Formula	Space group	System	Functional	Remark	Result
GeSi13	#160	uniaxially strained by -1% along [1-100]	MACE-MPA-0 (machine-learned potential)	-	volume per atom 21 Å³ per atom
Sr2RuTaO6	#123	-	r²SCAN	-	net spin moment 0.1 μB/atom
Sc2InAlO6	R3	-	MACE-MPA-0+D3(BJ) (machine-learned potential)	-	E_form -3.1 eV/atom
V2O5	P-1	+1% biaxial strain in the (100) plane	PBE+D3(BJ)	doubtful	harmonic average of the effective mass of holes over crystal directions 2.264 m_e
Y3LuSi6N8O6	#8	-	GGA-PBEsol	-	effective mass of electrons 0.59 m_e
Li6PAs	P-6m2	+4.5% biaxial strain in the (10-10) plane, other dimensions held	SCAN	-	harmonic average of the effective mass of holes over crystal directions 0.497 m_e; strain energy 17.65 meV atom⁻¹; average in-plane stress (tensile positive) 3.727 GPa
PtSn	#221	-	LDA	-	DOS near EF (about ±0.2 eV) 0.486 states/eV per atom; average vF 7.546 10⁵ m/s; isotropic shear modulus μ (Hill approximation) 13.69 GPa; VRH Young's modulus 39.92 GPa; second-order elastic constant C11 177.0 GPa; second-order elastic constant C12 152.0 GPa
InGa3Al4N8	#8	-	LDA	-	effective mass of electrons 0.24 m_e
Ti5NbN6	P-3m1	+2.25% uniaxial strain along [1-100]	SevenNet-0 (machine-learned potential)	-	strain energy 3.795 meV atom⁻¹; applied uniaxial stress (σ > 0 for tension) 5.562 GPa
Al2TaNbO8	#8	uniaxially strained by -1.5% along [010]	GGA-PBEsol	-	strain energy 2.593 meV atom⁻¹; applied uniaxial stress (σ > 0 for tension) -4.404 GPa
AlBN2	Pmm2	at 4 GPa	r2SCAN+D3(BJ)	-	first-shell N bond distance (max.) 1.732 Å; (V − V0)/V0 -8.862 %
AlB2 (aluminum diboride)	#191	biaxially strained by +2.25% in the (10-10) plane	LDA	-	strain energy 10.66 meV atom⁻¹; average in-plane stress (tensile positive) 10.04 GPa
Zr2GeSiO8	#82	uniaxially strained by -0.8% along [100]	PET-OMat-S (machine-learned potential)	-	strain energy 0.587 meV atom⁻¹; applied uniaxial stress (σ > 0 for tension) -2.224 GPa
InAlSTe2	-	ultrathin sheet	PW91	doubtful	E_vac − EF 5.4 eV
PbCaRu2O6	#121	uniaxially strained by -3% along [100]	MACE-MPA-0 (machine-learned potential)	-	strain energy 3.516 meV atom⁻¹; applied uniaxial stress (σ > 0 for tension) -3.037 GPa
Ga5P3As2	#160	biaxially strained by +1.2% in the (0001) plane	GGA-PBE	-	volume per atom 22 Å³ per atom